Simulation summary

gas-phase dissociation InMe(NMe2)2⁻ → In(NMe2)2 + CH3⁻
functional: ωB97M-V//ωB97X-D3(BJ)
remark: not checked against measurements
dissociation energy at 0 K: 3.21 eV

gas-phase dissociation Pt(MeCp)Me⁻ (rearranged) → PtMe + MeCp⁻
functional: ωB97M-V//ωB97X-D3(BJ)
remark: not checked against measurements
dissociation energy at 0 K: 2.19 eV

gas-phase dissociation 1,2,4,5-C6H2F4⁻ → C6HF4 (SMILES Fc1[c]c(F)c(F)cc1F) + H⁻, parent molecule: 1,2,4,5-tetrafluorobenzene
functional: ωB97M-V//ωB97X-D3(BJ)
remark: not checked against measurements; the ion is at best metastable
dissociation energy at 0 K: 4.11 eV

the gas-phase dissociation InMe2(SH)⁺ → InMe2⁺ + SH
functional: ωB97M-V//ωB97X-D3(BJ)
remark: not checked against measurements
dissociation energy at 0 K: 0.64 eV

reaction MoOBr$_{4}$⁺(g, rearranged) → MoBr$_{4}$⁺(g) + O(g)
functional: ωB97M-V//ωB97X-D3(BJ)
remark: not checked against measurements
dissociation energy at 0 K: 3.68 eV

gas-phase dissociation GaMe2(SiCl3)⁺ → GaMe2 + SiCl3⁺
functional: ωB97M-V//ωB97X-D3(BJ)
remark: not checked against measurements
dissociation energy at 0 K: 2.38 eV

gas-phase dissociation TeMeCl⁺ → TeMe⁺ + Cl
functional: ωB97M-V//ωB97X-D3(BJ)
remark: not checked against measurements
dissociation energy at 0 K: 2.65 eV

gas-phase dissociation In(allyl)Me2⁻ (rearranged) → In(allyl)Me + CH3⁻
functional: ωB97M-V//ωB97X-D3(BJ)
remark: not checked against measurements
dissociation energy at 0 K: 3.10 eV

loss of Br⁺ from gas-phase CF$_{2}$BrI⁺ leaving neutral CF$_{2}$I
functional: ωB97M-V//ωB97X-D3(BJ)
remark: not checked against measurements
dissociation energy at 0 K: 4.45 eV

formation of the OH⁻ fragment ion from gas-phase W(OH)$_{2}$⁻ by neutral loss of W(OH)
functional: ωB97M-V//ωB97X-D3(BJ)
remark: not checked against measurements; a ground state's spin is unsure
dissociation energy at 0 K: 4.09 eV

neutral loss of NiBr from rearranged gaseous NiBr$_{2}$⁺ yielding Br⁺
functional: ωB97M-V//ωB97X-D3(BJ)
remark: not checked against measurements; a ground state's spin is unsure; spin-contaminated
dissociation energy at 0 K: 4.16 eV

gas-phase dissociation SiBr(OMe)⁻ → Si(OMe)⁻ + Br
functional: ωB97M-V//ωB97X-D3(BJ)
remark: not checked against measurements
dissociation energy at 0 K: 4.10 eV

unimolecular decomposition Ga(GeH$_{3}$)Cl$_{2}$⁻ → Cl + Ga(GeH$_{3}$)Cl⁻ in vacuum
functional: ωB97M-V//ωB97X-D3(BJ)
remark: not checked against measurements
dissociation energy at 0 K: 3.42 eV

gas-phase dissociation MoO2(NEt2)⁻ → MoO2⁻ + NEt2
functional: ωB97M-V//ωB97X-D3(BJ)
remark: not checked against measurements
dissociation energy at 0 K: 3.37 eV

unimolecular decomposition MgBr(OH)⁻ → Br + Mg(OH)⁻ in vacuum
functional: ωB97M-V//ωB97X-D3(BJ)
remark: not checked against measurements
dissociation energy at 0 K: 3.61 eV

the gas-phase dissociation BMe2I⁺ → BMeI⁺ + CH3
functional: ωB97M-V//ωB97X-D3(BJ)
remark: not checked against measurements
dissociation energy at 0 K: 1.85 eV

neutral loss of CoHF from rearranged gaseous CoH$_{2}$F⁺ yielding H⁺
functional: ωB97M-V//ωB97X-D3(BJ)
remark: not checked against measurements; unsure, as CCSD(T) disagrees
dissociation energy at 0 K: 7.04 eV

gas-phase fragmentation [AlCl2(PH3)]⁺ → [AlCl2]⁺ + PH3
functional: ωB97M-V//ωB97X-D3(BJ)
remark: not checked against measurements
dissociation energy at 0 K: 2.01 eV

cleavage of free GaH$_{2}$(NH$_{2}$)⁺ into GaH$_{2}$ and NH$_{2}$ with the charge remaining on GaH$_{2}$
functional: ωB97M-V//ωB97X-D3(BJ)
remark: not checked against measurements
dissociation energy at 0 K: 1.76 eV

dissociation of gas-phase MoF$_{3}$Cl$_{2}$⁺ into MoF$_{2}$Cl$_{2}$⁺ and F
functional: ωB97M-V//ωB97X-D3(BJ)
remark: not checked against measurements
dissociation energy at 0 K: 3.03 eV

gas-phase dissociation ZrCp2⁻ → ZrCp⁻ + Cp
functional: ωB97M-V//ωB97X-D3(BJ)
remark: not checked against measurements; spin-contaminated
dissociation energy at 0 K: 4.55 eV

gas-phase dissociation La(tBu)Cl2⁺ (rearranged) → LaCl2 + tBu⁺
functional: ωB97M-V//ωB97X-D3(BJ)
remark: not checked against measurements
dissociation energy at 0 K: 2.26 eV

gas-phase dissociation TiCp(NH2)2⁺ → TiCp(NH2) + NH2⁺
functional: ωB97M-V//ωB97X-D3(BJ)
remark: not checked against measurements
dissociation energy at 0 K: 8.60 eV

gas-phase dissociation Hf(OMe)4(NCMe)⁺ → Hf(OMe)3(NCMe)⁺ + OCH3, NCMe: acetonitrile
functional: ωB97M-V//ωB97X-D3(BJ)
remark: not checked against measurements
dissociation energy at 0 K: 0.94 eV

dissociation of TaF$_{3}$Cl⁻ into TaF$_{2}$Cl and F⁻ in the gas phase
functional: ωB97M-V//ωB97X-D3(BJ)
remark: not checked against measurements
dissociation energy at 0 K: 4.38 eV

loss of F⁺ from gas-phase CH$_{2}$F$_{2}$⁺ leaving neutral CH$_{2}$F
functional: ωB97M-V//ωB97X-D3(BJ)
remark: not checked against measurements
dissociation energy at 0 K: 10.13 eV

the gas-phase dissociation C6H5I⁺ → C6H4I⁺ (SMILES Ic1[c]cccc1) + H, parent molecule: iodobenzene
functional: ωB97M-V//ωB97X-D3(BJ)
remark: not checked against measurements
dissociation energy at 0 K: 4.39 eV

Cl⁻ + Ir(PF3)2 dissociation channel of isolated IrCl(PF3)2⁻
functional: ωB97M-V//ωB97X-D3(BJ)
remark: not checked against measurements
dissociation energy at 0 K: 3.25 eV

the gas-phase dissociation SiBr2I⁻ → SiBr2 + I⁻
functional: ωB97M-V//ωB97X-D3(BJ)
remark: not checked against measurements
dissociation energy at 0 K: 1.58 eV

gas-phase dissociation Ru(EtCp)Me(CO)⁻ → Ru(EtCp)Me⁻ + CO
functional: ωB97M-V//ωB97X-D3(BJ)
remark: not checked against measurements; far from the other functionals; a ground state's spin is unsure
dissociation energy at 0 K: 2.67 eV

gas-phase dissociation WCp2H⁺ → WCp2 + H⁺
functional: ωB97M-V//ωB97X-D3(BJ)
remark: not checked against measurements
dissociation energy at 0 K: 10.58 eV

gas-phase dissociation GeH2(NMe3)⁺ → GeH2 + NMe3⁺
functional: ωB97M-V//ωB97X-D3(BJ)
remark: not checked against measurements
dissociation energy at 0 K: 1.91 eV